First-principles data

Task: estimate the MS2 result for V2MoPd (P4/mmm).
Answer: calculated electronic band gap 0.00 eV

In experiments on CdSnO3 (perovskite), the band gap is 3.0 eV.
Task: estimate the HSE06 result for cadmium metastannate (CdSnO3) (No. 161).
Answer: calculated electronic band gap 2.50 eV

Q: What does LDA give for rhodium aluminide (RhAl) (No. 131)?
A: The calculated electronic band gap is 0.00 eV.

Task: estimate the HSE06 result for ordered InP0.6As0.2Sb0.2 (No. 8) (+1.5% (001) biaxial strain).
Answer: calculated electronic band gap 0.56 eV

Q: What does OFR2 give for GaZn2Rh6Hf3 (No. 71)?
A: The calculated electronic band gap is 0.00 eV.

Task: estimate the HSE06 result for CrMo2W (No. 99).
Answer: calculated electronic band gap 0.00 eV

Task: estimate the DD-PBE0 result for SnGaNaO4 (No. 82).
Answer: calculated electronic band gap 5.35 eV

Task: estimate the MS-B86bl result for PtAg (No. 123) (superlattice period 1 + 1).
Answer: calculated electronic band gap 0.00 eV